TiWO5 (Cm), (010) surface, 9.4 Å film | MS0 | ionization energy: 6.76 eV